Calculated properties

r2SCAN+rVV10 predicts that SiH2Cl2 adsorbed on the clean β-Ga2O3(010) surface (intact molecule, surface coverage 0.73 nm^-2) (remark: the surface is metastable, as it has a lower form; at best metastable, as a reacted form is lower in r2SCAN+rVV10) has a sum of the net atomic Bader charges over the adsorbate of 0.24 e and an adsorption-induced change in vacuum level, ΔE_vac of -0.12 eV.
r2SCAN on r2SCAN+rVV10 geometries gives one CO molecule in densified amorphous SiO2 (at one cell's lowest site, centred 2.78 Å from the nearest atom of the undisturbed glass, closest contact C to O 2.68 Å) (remark: not checked against measurements; the glass is a bond-switching model) a solution energy E_sol (gas-phase reference, negative = bound) of 0.28 eV.
r2SCAN+rVV10 predicts that tBuNH2 adsorbed on bare C54-TiSi2(001) (intact molecule, surface coverage 0.64 nm^-2) (remark: the thin slab distorts; the surface is metastable, as it has a lower form) has a sum of the net atomic Bader charges over the adsorbate of -0.01 e and an adsorbate-induced work function change of -0.61 eV.
r2SCAN + Kubo-Greenwood on PBEsol geometries predicts that randomly placed S atoms on C sites in WC (P-6m2) (11.8 per 100 lattice sites, or 24% of the C sites, atoms at rest, averaged over directions) (remark: not checked against measurements) has a residual (zero-temperature) resistivity of 82.2 μΩ·cm and a ρ_res/c (c = defect concentration) of 7.0 μΩ cm per % of sites.
DD-PBE0 predicts that Cl on O's site in amorphous In-Ga-Zn oxide (In:Ga:Zn = 3:2:1) (at an O site originally bonded to Ga at 1.97 Å, In at 2.12 Å, In at 2.19 Å, In at 2.22 Å, Fermi level at the conduction band minimum, against ½Cl2 and ½O2) (remark: a learned potential made the glass; not checked against measurements; one site in one model) has an E^f (q = +1) of 2.43 eV and an E^f (q = -1) of 4.01 eV.
transition-state theory on rev-vdW-DF2//r2SCAN+rVV10 (no better than guessing on published processes) gives the initial uptake of bis(tert-butylimido)bis(dimethylamido)molybdenum with no inhibitor on bare Cu(111) surface relative to amorphous SiO2 with 4.1 OH nm⁻² (precursor partial pressure 10 Pa) (remark: this method missed its lab check on sticking probabilities; first steps on ideal surfaces, not a film's selectivity; one patch of a glass that a learned potential made; the slab has a lower form; this approach missed its lab check on selectivity; uptake on SiO2 may be too high) a decadic logarithm of the uptake rate ratio r(Cu(111))/r(SiO2) at 150 °C of -4.0.
r2SCAN with HSE06 band edges predicts that W incorporated on the Li sublattice in LiNbO3-type lithium tantalate (remark: a further charge may be stable) has a maximum stable charge state, q_max of 5 e and a minimum stable charge state of -1 e.
rev-vdW-DF2 predicts that the H-elimination step cyclo[C(CHC)CHCHCHCH]* → cyclo[C(CHC)CCHCHCH]* + H* on an Ru(0001) slab (remark: this method missed its lab check) has an activation energy from the adsorbed reactant of 1.23 eV.
DFT-PBEsol predicts that polar orthorhombic (Pca21) ZrO2 with Pr on 6.25% of the cation sites and compensating vacancies on 1.56% of the O sites (unstressed, one Zr30Pr2O63 special quasi-random structure, single-domain, long axis labelled 1, positive 3 along the polarization relative to the fluorite parent phase) (remark: not checked against measurements) has a C44 of 76 GPa, a C55 of 72 GPa and a C66 of 103 GPa.
transition-state theory on r2SCAN+rVV10 gives the reaction Mo(cht)(CO)3 → Mo(cht)(CO)2* + CO (Mo(cht)(CO)3 = tricarbonyl(cycloheptatriene)molybdenum) on amorphous MoO3 with 4.1 OH per nm² (a model of molybdenum's native oxide) (1.46 nm² cell, gas at 10 Pa) (remark: this method missed its lab check on sticking probabilities; an electron probably moves on adsorption; an upper limit; from a constrained structure, not a true saddle; one patch of a glass that a learned potential made; with estimated vibrations) a log10 of the site-normalized net reaction rate in s⁻¹ at 150 °C, with competing channels neglected of 3.3, a log10 of the site-normalized net reaction rate in s⁻¹ at 250 °C, with competing channels neglected of 2.7, a log10 of the site-normalized net reaction rate in s⁻¹ at 350 °C, with competing channels neglected of 2.2 and a log10 of the site-normalized net reaction rate in s⁻¹ at 450 °C, with competing channels neglected of 1.7.
r2SCAN-D4/SMD//B3LYP-D4 predicts that the aqueous cleavage of the Si-N bond of Si(OH)3-NHSiH3 (a cluster model of silicon nitride) by HO2⁻ (keeping its O-O bond) (1 M etchant, 3 more waters treated explicitly, associative channel) (remark: this method missed its lab check) has a G(reactant complex) − G(separated reactants) at 25 °C of -19.2 kJ/mol, a first transition-state free energy referenced to the reactants at infinite separation (silicon–oxygen bond formation, 25 °C) of 26.2 kJ/mol, a ΔG(INT1, adduct) at 25 °C relative to separated reactants of 5.2 kJ/mol, a relative Gibbs energy of TS2 (hydrogen transfer, 25 °C, separated reactants as zero) of 23.8 kJ/mol, a relative Gibbs energy of the adduct INT2 (25 °C, separated reactants as zero) of 12.6 kJ/mol and a ΔG(TS3, H transfer) vs. separated reactants at 25 °C of 15.6 kJ/mol.
LAK predicts that Ni2Ta9S6 (P-62m) (r2SCAN-relaxed structure) has a product of bulk resistivity and electron mean free path for current along a, with constant mean free path of 143 ×10⁻¹⁶ Ω m², a c-axis ρ₀λ figure of merit in the constant-mean-free-path approximation of 23.9 ×10⁻¹⁶ Ω m² and a ρ×λ figure of merit (constant mean free path, from the isotropic average of the conductivity tensor) of 53.7 ×10⁻¹⁶ Ω m².
DFT-r2SCAN gives an In atom (bonded to 6 O; to 7 O without the defect; 3.95 Å from the defect) at interstitial H (charge +1; as a hydroxyl; nearest metals In at 2.5 Å, In at 2.7 Å, In at 2.7 Å, Ga at 2.8 Å and Ga at 2.9 Å) in amorphous In-Ga mixed oxide with a molar In-to-Ga ratio of 3:1 (remark: such values missed their lab check, which had only other elements; a learned potential made the glass; includes a lasting rearrangement of the glass) a ¹¹⁵In NMR quadrupolar coupling parameter C_Q of -158 MHz and a quadrupolar asymmetry parameter η_Q of 0.56.
HSE06 on r2SCAN geometries gives InGaZnO4 (R3m) with Sn on 11.1% of the In sites (1.4×10²¹ cm⁻³) (crystal with Ga and Zn in separate layers, periodic array of neutral dopants, at the undoped r2SCAN lattice, no spin-orbit coupling) (remark: not checked against measurements) a Fermi level referenced to the CBM in the charged, jellium-compensated undoped cell with as many conduction electrons of 1.374 eV.
DFT-r2SCAN gives the D513 Ni2Al3(11-20) / 7.4 F atoms per nm² / D513 Ni2Al3(11-20) junction (bottom-to-top order, close-packed directions parallel) (remark: an idealized interface; a lower structure may exist) a min. F-Al interatomic distance, d_min of 1.80 angstrom and a min. F-Ni interatomic distance, d_min of 2.99 angstrom.
ωB97M-V/SMD//B3LYP-D4 gives Si-O bond breaking by OH⁻(aq) in a cluster model of hydrogen silsesquioxane (SiH2(OH)-OSiH3) (1 M etchant, 3 more waters treated explicitly, associative channel) (remark: this method missed its lab check) a G(reactant complex) − G(separated reactants) at 25 °C of -14.3 kJ/mol, a ΔG_TS1 vs. isolated reactants (Si–O bond making plus 2 H transfers, T = 25 °C) of 34.5 kJ/mol, a Gibbs free energy of the intermediate (adduct) relative to the separated reactants at 25 °C of 4.5 kJ/mol, a Gibbs free energy of TS2 (Si–O bond cleavage) relative to the separated reactants at 25 °C of 17.8 kJ/mol and a relative Gibbs energy of the post-reaction complex (25 °C, separated reactants as zero) of -12.8 kJ/mol.